{"formula": "Ta2Si", "sg": "I4/mcm, No. 140", "case": "-3% (001) biaxial strain", "xc": "PBEsol+SOC", "density of states within about 0.2 eV of the Fermi level [states/eV per atom]": 0.355}
{"formula": "Ca2Pd4SiGeAs2", "sg": "Amm2, No. 38", "xc": "HSE06", "density of states within about 0.2 eV of the Fermi level [states/eV per atom]": 0.318}
{"formula": "PdSn", "sg": "P63/mmc, No. 194", "case": "same cell size and shape as AuSn", "xc": "SCAN", "density of states within about 0.2 eV of the Fermi level [states/eV per atom]": 0.480, "mean Fermi velocity [10⁵ m/s]": 8.486}
{"formula": "SiC", "sg": "P63/mmc", "xc": "LDA", "density of states within about 0.2 eV of the Fermi level [states/eV per atom]": 0.124, "energy relative to the P63mc structure [meV/atom]": 732.5}
{"formula": "ZrGa7", "sg": "Fm-3m, No. 225", "xc": "HSE06", "remark": "doubtful", "density of states within about 0.2 eV of the Fermi level [states/eV per atom]": 0.453}
{"formula": "Mg3PtPd2", "sg": "P4/mmm, No. 123", "xc": "MS-PBEl", "remark": "doubtful", "density of states within about 0.2 eV of the Fermi level [states/eV per atom]": 0.208}
{"formula": "Sc2ZrAg3", "sg": "P4/mmm", "xc": "r2SCAN+SOC", "density of states within about 0.2 eV of the Fermi level [states/eV per atom]": 0.970}
{"formula": "ScZn2Sb", "sg": "I4/mmm, No. 139", "case": "same cell size and shape as ScAu2Sb", "xc": "r2SCAN+SOC", "density of states within about 0.2 eV of the Fermi level [states/eV per atom]": 0.634, "mean Fermi velocity [10⁵ m/s]": 5.943}
{"formula": "PtZn3", "sg": "I4/mmm", "xc": "N12", "density of states within about 0.2 eV of the Fermi level [states/eV per atom]": 0.226, "mean Fermi velocity [10⁵ m/s]": 9.723}
{"formula": "GeSi8C", "sg": "R3m, No. 160", "xc": "r2SCAN", "density of states within about 0.2 eV of the Fermi level [states/eV per atom]": 0.036}
{"formula": "A15 Mo3Si", "sg": "Pm-3n", "case": "on the lattice of Mo3Al", "xc": "r2SCAN", "remark": "doubtful", "density of states within about 0.2 eV of the Fermi level [states/eV per atom]": 0.429}
{"formula": "Zr3BN", "sg": "R-3, No. 148", "xc": "LDA", "density of states within about 0.2 eV of the Fermi level [states/eV per atom]": 0.698}
{"formula": "WNb", "sg": "P42/mmc, No. 131", "xc": "optB88-vdW", "density of states within about 0.2 eV of the Fermi level [states/eV per atom]": 0.971}
{"formula": "HfZrB4", "sg": "Pmmm", "xc": "mBEEF", "density of states within about 0.2 eV of the Fermi level [states/eV per atom]": 0.091}
{"formula": "YNi4In", "sg": "F-43m, No. 216", "xc": "vdW-DF-cx", "density of states within about 0.2 eV of the Fermi level [states/eV per atom]": 0.708}
{"formula": "PdPtSi", "sg": "F-43m", "xc": "vdW-DF3-opt2", "density of states within about 0.2 eV of the Fermi level [states/eV per atom]": 0.469, "mean Fermi velocity [10⁵ m/s]": 6.309}